First-principles data

- Mg4Sb2N in I4/mmm: PET-OMat-S (machine-learned potential) min. optical phonon freq. at Γ (imag. as negative) 88.25 cm⁻¹
- Po1 Zr1 in P6$_{3}$/mmc, hexagonal, +1.5% uniaxial strain parallel to [1$\bar{1}$00]: PET-MAD-S 1.6 (machine-learned potential) min. optical phonon freq. at Γ (imag. as negative) 95.45 cm⁻¹
- As2 Ga2 O1 Rb2 in C2/m, monoclinic: GGA-PBEsol min. optical phonon freq. at Γ (imag. as negative) 63.21 cm⁻¹, E$_{onset}$ (α = 10 μm⁻¹) 1.969 eV, 589 nm reflectivity 31.82 %, n(589 nm) 3.432, extinction coefficient at 589 nm 0.703, n(193 nm) 1.264
- Be1 Cd3 S2 Se2 in R3m, rhombohedral: PET-MAD-S 1.6+D3(BJ) (machine-learned potential) min. optical phonon freq. at Γ (imag. as negative) 28.42 cm⁻¹
- Ge2 Pd2 Ru5 Si2 in P3m1, trigonal: PET-OMat-S (machine-learned potential) min. optical phonon freq. at Γ (imag. as negative) 56.47 cm⁻¹
- AgTbLa₂ in P4/mmm: MACE-MPA-0 (machine-learned potential) min. optical phonon freq. at Γ (imag. as negative) 56.62 cm⁻¹
- Cu$_{3}$Sn$_{2}$Sb (copper tin antimonide) in P4/mmm, tetragonal: PET-OMAD-S (machine-learned potential) min. optical phonon freq. at Γ (imag. as negative) -29.53 cm⁻¹
- Pb4 Pt1 Se2 Te3 in I4mm, tetragonal: PET-OMat-S (machine-learned potential) min. optical phonon freq. at Γ (imag. as negative) -37.03 cm⁻¹
- Fe-Ga-Al compound Fe$_{3}$GaAl$_{2}$ in P4/mmm, tetragonal: LDA min. optical phonon freq. at Γ (imag. as negative) 162.9 cm⁻¹
- Ti$_{3}$Nb$_{2}$V$_{2}$N$_{7}$ (titanium niobium vanadium nitride) in R3m, rhombohedral: PET-MAD-S 1.6 (machine-learned potential) min. optical phonon freq. at Γ (imag. as negative) 87.99 cm⁻¹
- Ca2Ni3CuSnSi in P3m1: GGA-PBEsol min. optical phonon freq. at Γ (imag. as negative) 51.62 cm⁻¹
- Mo-Pt-Pd-Cu compound MoPtPdCu in F$\bar{4}$3m, cubic: GGA-PBEsol min. optical phonon freq. at Γ (imag. as negative) 111.8 cm⁻¹
- Y-Fe-In compound Y$_{3}$FeIn in Pm$\bar{3}$m, cubic: PET-OMat-S (machine-learned potential) min. optical phonon freq. at Γ (imag. as negative) 46.81 cm⁻¹
- Y-Fe compound Y$_{8}$Fe in P$\bar{6}$2m, hexagonal: SevenNet-l3i5 (machine-learned potential) min. optical phonon freq. at Γ (imag. as negative) 31.42 cm⁻¹
- C$_{7}$H$_{7}$BrO$_{4}$ in P$\bar{1}$, triclinic: rVV10 min. optical phonon freq. at Γ (imag. as negative) 33.80 cm⁻¹
- CoGaAl in P42/mmc: SevenNet-l3i5 (machine-learned potential) min. optical phonon freq. at Γ (imag. as negative) 77.09 cm⁻¹
- V$_{2}$GaS$_{4}$ (vanadium gallium sulfide) in I4$_{1}$/amd, tetragonal: PET-OMat-S (machine-learned potential) min. optical phonon freq. at Γ (imag. as negative) -73.66 cm⁻¹
- N1 Nd2 O3 Sc1 in I4mm, tetragonal: MACE-MPA-0 (machine-learned potential) min. optical phonon freq. at Γ (imag. as negative) -96.83 cm⁻¹
- Lu-Co-Ga compound LuCo$_{2}$Ga$_{2}$ in I4/mmm, tetragonal: PET-OMat-S (machine-learned potential) min. optical phonon freq. at Γ (imag. as negative) 65.90 cm⁻¹
- O4 Si1 Sr2 in I4/mmm, tetragonal: MACE-MPA-0 (machine-learned potential) min. optical phonon freq. at Γ (imag. as negative) 140.9 cm⁻¹
- Ta$_{5}$Sb (tantalum antimonide) in Cmmm, orthorhombic: SevenNet-l3i5 (machine-learned potential) (remark: doubtful: it relaxed to a cell whose proportions differ from the given one's by over 8%) min. optical phonon freq. at Γ (imag. as negative) 39.45 cm⁻¹
- SrHgAs (strontium mercury arsenide) in P$\bar{6}$m2, hexagonal: vdW-DF min. optical phonon freq. at Γ (imag. as negative) -61.02 cm⁻¹
- Fr$_{4}$ZnP$_{2}$ (francium zinc phosphide) in R$\bar{3}$m, rhombohedral: GGA-PBEsol min. optical phonon freq. at Γ (imag. as negative) 27.95 cm⁻¹
- AuGaTe$_{2}$ (gold gallium telluride) in I$\bar{4}$2d, tetragonal: LDA min. optical phonon freq. at Γ (imag. as negative) 14.05 cm⁻¹
- Zn3HgS2Se2 in R3m: SevenNet-0 (machine-learned potential) min. optical phonon freq. at Γ (imag. as negative) 32.34 cm⁻¹
- Br2 Cl4 K1 Sb1 Zn1 in C2, monoclinic: GGA-PBEsol min. optical phonon freq. at Γ (imag. as negative) 22.82 cm⁻¹
- MoPd$_{5}$Si$_{4}$ (molybdenum palladium silicide) in P4/mmm, tetragonal: GGA-PBEsol min. optical phonon freq. at Γ (imag. as negative) 37.93 cm⁻¹
- Co3AgCu4 in Cm: PET-OMat-S (machine-learned potential) min. optical phonon freq. at Γ (imag. as negative) 63.58 cm⁻¹
- Rh-Cu-Al compound Rh$_{2}$CuAl$_{4}$ in R$\bar{3}$m, rhombohedral: MACE-MPA-0 (machine-learned potential) min. optical phonon freq. at Γ (imag. as negative) 78.57 cm⁻¹
- NaLaHf2O6 in R3: GGA-PBEsol min. optical phonon freq. at Γ (imag. as negative) 75.08 cm⁻¹, average high-frequency dielectric constant 4.583, n$_{avg}$ (long-wavelength limit, mean over directions) 2.141, birefringence (n$_{e}$ − n$_{o}$) -0.045
- CaLaMn$_{4}$Ge$_{4}$ (calcium lanthanum manganese germanide) in P4/mmm, tetragonal: r²SCAN (remark: doubtful) min. optical phonon freq. at Γ (imag. as negative) 76.01 cm⁻¹
- Ag-Cu-Al compound AgCu$_{2}$Al$_{3}$ in P$\bar{3}$m1, trigonal: EAM (force field) min. optical phonon freq. at Γ (imag. as negative) 41.21 cm⁻¹